Computed values

hexagonal CaMgGe (No. 189) by SOGGA11 -> G_Hill 36.83 GPa, Young's modulus E in the Hill approximation 85.17 GPa, single-crystal elastic constant C11 94.09 GPa, single-crystal elastic constant C12 16.17 GPa, single-crystal elastic constant C13 16.65 GPa
SnGeSeTe (Pmmm) by GGA-PBEsol -> G_Hill 37.00 GPa, Young's modulus E in the Hill approximation 90.64 GPa, Hill-averaged Poisson ratio 0.225, v_L (polycrystal) 4.073 km/s, transverse wave speed c_T in a polycrystalline solid 2.426 km/s, Debye temperature from elastic constants 268.9 K
rhombohedral Ti2W2C3 (No. 166) by PET-OMat-S (machine-learned potential) (remark: doubtful: the cell is unstable against strain in DFT) -> G_Hill 64.41 GPa, Young's modulus E in the Hill approximation 172.6 GPa, single-crystal elastic constant C11 425.5 GPa, single-crystal elastic constant C12 143.0 GPa, single-crystal elastic constant C13 135.0 GPa, single-crystal elastic constant C33 158.8 GPa
tetragonal LaYAgAl (No. 99) by PET-OMat-S (machine-learned potential) -> G_Hill 21.69 GPa, Young's modulus E in the Hill approximation 57.32 GPa, single-crystal elastic constant C11 65.02 GPa, single-crystal elastic constant C12 42.50 GPa, single-crystal elastic constant C13 49.51 GPa, single-crystal elastic constant C33 72.13 GPa
rhombohedral Fe2Co5 (No. 166) by SevenNet-0 (machine-learned potential) -> G_Hill 97.24 GPa, Young's modulus E in the Hill approximation 253.9 GPa, single-crystal elastic constant C11 367.7 GPa, single-crystal elastic constant C12 153.3 GPa, single-crystal elastic constant C13 118.3 GPa, single-crystal elastic constant C33 444.2 GPa
Ba3Pd2Zn2 (Immm) by PET-OMat-S (machine-learned potential) -> G_Hill 12.41 GPa, Young's modulus E in the Hill approximation 32.06 GPa, Hill-averaged Poisson ratio 0.291, v_L (polycrystal) 2.699 km/s, transverse wave speed c_T in a polycrystalline solid 1.464 km/s, Debye temperature from elastic constants 154.9 K
tetragonal Pt2Ag (No. 139) by PET-OMat-S (machine-learned potential) -> G_Hill 52.26 GPa, Young's modulus E in the Hill approximation 142.6 GPa, single-crystal elastic constant C11 297.6 GPa, single-crystal elastic constant C12 100.1 GPa, single-crystal elastic constant C13 144.8 GPa, single-crystal elastic constant C33 211.9 GPa
SnB2MoO6 (R-3) by MACE-MPA-0 (machine-learned potential) -> G_Hill 28.62 GPa, Young's modulus E in the Hill approximation 76.99 GPa, single-crystal elastic constant C11 172.5 GPa, single-crystal elastic constant C12 77.08 GPa, single-crystal elastic constant C13 62.68 GPa, single-crystal elastic constant C33 76.64 GPa
trigonal BaBiPO6 (No. 149) by SevenNet-0 (machine-learned potential) -> G_Hill 31.83 GPa, Young's modulus E in the Hill approximation 85.00 GPa, single-crystal elastic constant C11 166.1 GPa, single-crystal elastic constant C12 95.57 GPa, single-crystal elastic constant C13 49.50 GPa, single-crystal elastic constant C33 99.54 GPa
Sr4SeTe3 (Cmmm), on the lattice of Ca4SeTe3 by PET-MAD-S 1.6 (machine-learned potential) -> G_Hill 31.97 GPa, Young's modulus E in the Hill approximation 82.29 GPa, Hill-averaged Poisson ratio 0.287, v_L (polycrystal) 4.430 km/s, transverse wave speed c_T in a polycrystalline solid 2.422 km/s, Debye temperature from elastic constants 256.1 K
monoclinic Ta2SnO6 (No. 12) by MACE-MPA-0 (machine-learned potential) -> G_Hill 45.66 GPa, Young's modulus E in the Hill approximation 119.8 GPa, Hill-averaged Poisson ratio 0.312, v_L (polycrystal) 4.848 km/s, transverse wave speed c_T in a polycrystalline solid 2.534 km/s, Debye temperature from elastic constants 342.5 K
Rb2LiCrH6 (P-3m1) by MACE-MPA-0 (machine-learned potential) -> G_Hill 8.39 GPa, Young's modulus E in the Hill approximation 21.63 GPa, single-crystal elastic constant C11 36.42 GPa, single-crystal elastic constant C12 11.38 GPa, single-crystal elastic constant C13 -0.29 GPa, single-crystal elastic constant C33 60.28 GPa
Hf3Al5 (Pmmm) by SevenNet-l3i5 (machine-learned potential) -> G_Hill 34.37 GPa, Young's modulus E in the Hill approximation 93.32 GPa, Hill-averaged Poisson ratio 0.357, v_L (polycrystal) 4.495 km/s, transverse wave speed c_T in a polycrystalline solid 2.117 km/s, Debye temperature from elastic constants 270.0 K
rhombohedral CaInI3 (No. 160) by PET-OMAD-S (machine-learned potential) -> G_Hill 5.82 GPa, Young's modulus E in the Hill approximation 15.19 GPa, single-crystal elastic constant C11 21.29 GPa, single-crystal elastic constant C12 8.38 GPa, single-crystal elastic constant C13 9.92 GPa, single-crystal elastic constant C33 18.09 GPa
AgSc2AsSe2 (I-4m2) by PET-OMat-S (machine-learned potential) -> G_Hill 6.24 GPa, Young's modulus E in the Hill approximation 17.94 GPa, single-crystal elastic constant C11 63.21 GPa, single-crystal elastic constant C12 41.38 GPa, single-crystal elastic constant C13 45.23 GPa, single-crystal elastic constant C33 49.83 GPa
rhombohedral SnSi3O6 (No. 146) by r²SCAN+rVV10 -> G_Hill 31.15 GPa, Young's modulus E in the Hill approximation 80.52 GPa, single-crystal elastic constant C11 260.2 GPa, single-crystal elastic constant C12 88.78 GPa, single-crystal elastic constant C13 9.27 GPa
Cs2Rb2TeSe (P21/m) by MACE-MPA-0+D3(BJ) (machine-learned potential) -> G_Hill 6.74 GPa, Young's modulus E in the Hill approximation 17.81 GPa, highest Γ-point phonon frequency of the simulation cell 99.40 cm-1, energy relative to the Imma ordering 0.625 meV atom⁻¹, Hill-averaged Poisson ratio 0.322, v_L (polycrystal) 2.663 km/s
cubic Ta3Ni (No. 223) by vdW-DF-cx -> G_Hill 104.3 GPa, Young's modulus E in the Hill approximation 270.5 GPa, single-crystal elastic constant C11 445.4 GPa, single-crystal elastic constant C12 110.0 GPa, single-crystal elastic constant C44 75.18 GPa, Hill-averaged Poisson ratio 0.297
rhombohedral Pd3Ni3Ag2AuSn6 (No. 146) by PET-OMat-S (machine-learned potential) -> G_Hill 34.79 GPa, Young's modulus E in the Hill approximation 93.99 GPa, single-crystal elastic constant C11 154.9 GPa, single-crystal elastic constant C12 91.43 GPa, single-crystal elastic constant C13 71.77 GPa, single-crystal elastic constant C33 165.5 GPa
cubic IrRh7 (No. 225) by PET-MAD-S 1.6 (machine-learned potential) -> G_Hill 156.3 GPa, Young's modulus E in the Hill approximation 388.7 GPa, single-crystal elastic constant C11 411.4 GPa, single-crystal elastic constant C12 172.6 GPa, single-crystal elastic constant C44 187.2 GPa, Hill-averaged Poisson ratio 0.243
HfSe2 (Pa-3) by r²SCAN+D3(BJ) -> G_Hill 39.97 GPa, Young's modulus E in the Hill approximation 105.7 GPa, structural energy difference relative to the Pnma form 46.68 meV atom⁻¹, Hill-averaged Poisson ratio 0.322, v_L (polycrystal) 4.365 km/s
orthorhombic MnFePtNi (No. 47) by PET-OMat-S (machine-learned potential) -> G_Hill 71.08 GPa, Young's modulus E in the Hill approximation 175.4 GPa, Hill-averaged Poisson ratio 0.234, v_L (polycrystal) 4.183 km/s, transverse wave speed c_T in a polycrystalline solid 2.465 km/s, Debye temperature from elastic constants 346.4 K
hexagonal Sc3Rh2Ag3 (No. 189), constrained to the Sc3Co2Ag3 lattice by SevenNet-l3i5 (machine-learned potential) -> G_Hill 30.35 GPa, Young's modulus E in the Hill approximation 84.58 GPa, single-crystal elastic constant C11 196.3 GPa, single-crystal elastic constant C12 127.5 GPa, single-crystal elastic constant C13 104.2 GPa, single-crystal elastic constant C33 148.8 GPa
Zr2CoNiSb2 (P-4m2) by MACE-MPA-0 (machine-learned potential) -> G_Hill 89.41 GPa, Young's modulus E in the Hill approximation 227.3 GPa, single-crystal elastic constant C11 283.3 GPa, single-crystal elastic constant C12 118.6 GPa, single-crystal elastic constant C13 96.69 GPa, single-crystal elastic constant C33 300.1 GPa
monoclinic MgIn2HfN4 (No. 10) by PET-MAD-S 1.6 (machine-learned potential) -> G_Hill 118.7 GPa, Young's modulus E in the Hill approximation 296.7 GPa, Hill-averaged Poisson ratio 0.250, v_L (polycrystal) 6.430 km/s, transverse wave speed c_T in a polycrystalline solid 3.712 km/s, Debye temperature from elastic constants 539.3 K
Cs2AuSb (Cmcm) by PET-OMat-S (machine-learned potential) -> G_Hill 6.04 GPa, Young's modulus E in the Hill approximation 15.75 GPa, Hill-averaged Poisson ratio 0.305, v_L (polycrystal) 1.970 km/s, transverse wave speed c_T in a polycrystalline solid 1.044 km/s, Debye temperature from elastic constants 98.54 K
orthorhombic La6GeAs2 (No. 38) by SevenNet-0 (machine-learned potential) -> G_Hill 8.56 GPa, Young's modulus E in the Hill approximation 24.32 GPa, Hill-averaged Poisson ratio 0.421, v_L (polycrystal) 3.102 km/s, transverse wave speed c_T in a polycrystalline solid 1.143 km/s, Debye temperature from elastic constants 124.7 K
tetragonal In4NPAs2 (No. 115) by r²SCAN -> G_Hill 31.98 GPa, Young's modulus E in the Hill approximation 83.68 GPa, single-crystal elastic constant C11 124.9 GPa, single-crystal elastic constant C12 39.22 GPa, single-crystal elastic constant C13 57.90 GPa, single-crystal elastic constant C33 95.52 GPa
FeV2S4 (C2/m) by SevenNet-l3i5 (machine-learned potential) -> G_Hill 45.24 GPa, Young's modulus E in the Hill approximation 104.8 GPa, Hill-averaged Poisson ratio 0.158, v_L (polycrystal) 4.876 km/s, transverse wave speed c_T in a polycrystalline solid 3.106 km/s, Debye temperature from elastic constants 417.2 K
tetragonal HfMn2P2 (No. 139) by SevenNet-0 (machine-learned potential) -> G_Hill 39.21 GPa, Young's modulus E in the Hill approximation 109.6 GPa, single-crystal elastic constant C11 219.1 GPa, single-crystal elastic constant C12 192.3 GPa, single-crystal elastic constant C13 141.3 GPa, single-crystal elastic constant C33 225.0 GPa
trigonal NbMn8Ni3 (No. 156) by SevenNet-l3i5 (machine-learned potential) -> G_Hill 76.35 GPa, Young's modulus E in the Hill approximation 208.5 GPa, single-crystal elastic constant C11 363.6 GPa, single-crystal elastic constant C12 220.4 GPa, single-crystal elastic constant C13 192.5 GPa, single-crystal elastic constant C33 387.9 GPa
tetragonal FeCo4In5 (No. 123) by SevenNet-l3i5 (machine-learned potential) -> G_Hill 26.27 GPa, Young's modulus E in the Hill approximation 74.19 GPa, single-crystal elastic constant C11 156.0 GPa, single-crystal elastic constant C12 138.1 GPa, single-crystal elastic constant C13 133.2 GPa, single-crystal elastic constant C33 148.9 GPa